| Crystal | System | Theory | Remark | Result |
|---|---|---|---|---|
| Al<sub>2</sub>O<sub>3</sub>/SiO<sub>2</sub> gate stack on Si(001) | Si atom (bonded to 4 O at 1.59 to 1.66 Å; 2.4 Å into the amorphous SiO2 from the Si/SiO2 interface at the channel's lower face) in a stack | PBEsol ΔSCF on HSE06 geometries | atoms' shifts narrowly missed their lab check; one small model of the interface; the frozen core made Si's shifts 12% too large in test molecules; includes this model's interface dipole | Si 2p XPS peak shift towards higher binding energy from the average position inside the elemental silicon 3.77 eV; initial-state Si 2p core-level shift with respect to the average line position in the Si interior 1.81 eV; electronic relaxation contribution to the Si 2p BE shift from the average over interior atoms of the silicon layer 1.96 eV |
| substitutional Sn on the Se site in freestanding 1T-SnSe<sub>2</sub> monolayer | - | r2SCAN+rVV10 | depends on the cell's size; not checked against measurements | formation energy when neutral (from α-Sn and solid Se) 1.36 eV; formation energy of the neutral defect under Sn-rich conditions 0.80 eV; formation energy of the neutral defect under Se-rich conditions 2.48 eV |
| gas-phase Mg(NH<sub>2</sub>)<sub>2</sub> fragmentation yielding Mg(NH<sub>2</sub>) and NH<sub>2</sub> | - | CCSD(T)//ωB97X-D3(BJ) | not checked against measurements | bond dissociation energy at 0 K 3.63 eV |
| amorphous SiO<sub>2</sub> surface with an OH density of 4.1 nm⁻² | reaction O-[C4H12NSi]* + Hf(MeCp)2Me2 → O-Hf(MeCp)2Me* + [C4H12NSi]Me (Hf(MeCp)2Me2 = dimethylbis(methylcyclopentadienyl)hafnium) at a full inhibitor layer of bis(dimethylamino)dimethylsilane (bound by SiMe2(NMe2)2 + H* → SiC4H12N* + C2H7N; 2.1 per nm²), less one molecule per cell,, A = 1.45 nm² per cell | r2SCAN+rVV10 | not checked against measurements; one patch of a glass that a learned potential made; the reference layer relaxed to a lower form; the slab has a lower form | reaction energy to the adsorbed products, relative to the separated reactants 0.18 eV; reaction energy including product desorption, relative to the separated reactants -0.38 eV |
| gas-phase dissociative ionization e⁻ + SiF4(NMe3) → SiF3(NMe3)⁺ + F + 2 e⁻ | - | r2SCAN-D4//ωB97X-D3(BJ) | not checked against measurements | reaction threshold energy from thermochemistry at 0 K 11.63 eV |
| (10-14) MnCl<sub>2</sub> surface | reaction Mn* + 2 Cl* + 2 CH4(g) → Mn vacancy + Mn(CH3)2(g) + 2 HCl(g) at a top Mn atom (originally bonded to 5 Cl), surface area of 1.58 nm² per cell | r2SCAN+rVV10 | this method missed its lab check on which materials etch | overall ΔE per removed atom 7.26 eV |
| gaseous InMeBr⁻ | singlet, anion of: bromo(methyl)indium | ωB97X-D3(BJ) | - | Hirshfeld charge on In -0.07 e; Hirshfeld charge of the methyl ligand -0.40 e; Hirshfeld charge on Br -0.53 e |
| Mg in place of one Sc atom 2.6 Å below the Al/Sc-terminated Al3Sc(111) surface | - | RPBE on rescaled rev-vdW-DF2 geometries | the same calculation in rev-vdW-DF2 missed its lab check on pure metals | Mg-for-Sc substitution energy vs. solid magnesium and scandium 1.67 eV; E<sub>segr</sub> from a like site at 4.9 Å depth to this site (negative if exothermic) -0.36 eV |
| SiH<sub>4</sub> adsorbate on a Mo/Si-terminated (110) slab of tetragonal MoSi<sub>2</sub> | - | rev-vdW-DF2 | - | ΔE<sub>ZPE</sub>,ads -0.04 eV; sum of net atomic Bader charges over the adsorbate -0.42 e; ΔΦ upon adsorption (1 adsorbate per 1.25 nm²) 0.17 eV; largest harmonic frequency of the adsorbed species 2072 cm⁻¹ |
| unsupported 6-cation-layer ZrO<sub>2</sub> (101) slab cleaved from the tetragonal P42/nmc phase | clean slab, indexed to a 3.6 × 3.6 × 5.2 Å bulk cell | r2SCAN+rVV10 | not checked against measurements | mean Bader charge of the cations in cation layer 1, counted inward from the surface and averaged over the two faces 2.67 e; mean Bader charge of the cations in cation layer 2, counted inward from the surface and averaged over the two faces 2.69 e; mean Bader charge of the cations in cation layer 3, counted inward from the surface and averaged over the two faces 2.69 e |
| 4H-SiC | nitrogen-nitrogen pair (N<sub>i</sub>–N<sub>i</sub>), 4H polytype, charge 0, C1 symmetry, atom: the defect's N with the shorter distance to its nearest C, with 1 C and 2 Si as neighbours | r²SCAN | - | Einstein wavenumber ν̃_E in the stiffest direction with the remaining atoms held fixed 1181 cm⁻¹; Einstein wavenumber along the intermediate principal axis (all other atoms fixed) 805 cm⁻¹; ν̃_E (softest axis, all other atoms fixed) 342 cm⁻¹ |
| single Pb atom on freestanding 1H-MoS<sub>2</sub> monolayer with two adjacent S vacancies in the top S layer | at its adsorption site for approach from above, sheet supercell of 79 atoms | r2SCAN+rVV10 | - | HOMO energy relative to the vacuum level on the atom's side -5.43 eV; E<sub>LUMO</sub> vs. vacuum level on the side with the atom -4.92 eV |
| amorphous In-Ga mixed oxide with a molar In-to-Ga ratio of 1:1 | Ga atom (bonded to 4 O at 1.81 to 1.85 Å), non-defective cell, melt-quench realization 3 | r²SCAN | such values missed their lab check; a learned potential made the glass; the sign means little, as η is near 1 | quadrupole interaction constant C_Q of the ⁷¹Ga nucleus -5.8 MHz; EFG tensor asymmetry 0.92 |
| amorphous InGaZnO4 | O atom (bonded to 1 In, 1 Ga and 1 Zn; to 1 In, 1 Ga and 2 Zn without the defect; 2.65 Å from the defect) at interstitial H (charge -1; as a hydroxyl; nearest metals Zn at 2.6 Å, Ga at 2.7 Å, In at 2.7 Å, Zn at 2.8 Å and Ga at 2.8 Å) | r²SCAN | not checked against measurements; a learned potential made the glass; metals trap two of the electrons, and in HSE06 such forms are almost never as stable as charge +1; without the cell's charged background, about 0.2 eV higher per unit of positive charge; with the core hole its sign may differ | ΔE<sub>B</sub>(O 1s, initial state) with respect to the pristine-film O average -0.41 eV; initial-state oxygen 1s core-electron binding energy minus that of the same atom without the defect -0.35 eV |
| the Σ83 (735)[11-2] symmetric tilt grain boundary in rock-salt MgO | - | HSE | from thin grains and few k-points, so it can be tenths of an eV off; the two grains' band edges are offset, which narrows the gap | calculated band gap 4.47 eV; topmost occupied level with respect to the bulk VBM 0.31 eV; lowest unoccupied level relative to the bulk conduction band minimum -1.44 eV |
| AlSb | oxygen at an interstitial site (O<sub>i</sub>), defect charge of -2 | GGA-PBEsol | - | interatomic separation r(O-Al) for the 3 Al atoms closest to O 1.86 Å; O–Al bond-stretching stiffness for each of the 3 Al atoms closest to O 7.3 eV/Å²; interatomic separation r(O-Sb) for the 3 Sb atoms closest to O 3.09 Å; O–Sb bond-stretching stiffness for each of the 3 Sb atoms closest to O 2.0 eV/Å²; 4th shortest O–Al interatomic distance 3.30 Å; spring constant along the line from oxygen to the 4th closest aluminum atom -0.4 eV/Å² |